transition-state theory on HSE06-D3(BJ)//r2SCAN+rVV10 predicts that H2 adsorbed on methyl-functionalized amorphous SiO₂ representing SiOCH (Si-CH₃ density 2.8 nm⁻², OH density 1.4 nm⁻²) after the surface reaction O-H* + MoO₂Br₂ → O-MoO₂Br* + HBr (cell footprint 1.45 nm²) (remark: not checked against measurements; one patch of a glass that a learned potential made; the slab may have a lower form) has a base-10 logarithm of the rate constant for desorption of the intact molecule in s⁻¹ at 150 °C of 12.4, a base-10 logarithm of the rate constant for desorption of the intact molecule in s⁻¹ at 250 °C of 12.4, a base-10 logarithm of the rate constant for desorption of the intact molecule in s⁻¹ at 350 °C of 12.4 and a base-10 logarithm of the rate constant for desorption of the intact molecule in s⁻¹ at 450 °C of 12.3.

r2SCAN with semicore states gives an O atom (bonded to 2 Ga and 1 Zn at 1.83 to 1.97 Å) in low-density non-crystalline InGaZnO₄ (mass density 5.53 g/cm³) (defect-free quenched configuration #2) (remark: such values missed their lab check; a learned potential made the glass) a NQCC C_Q for ¹⁷O of 5.61 MHz.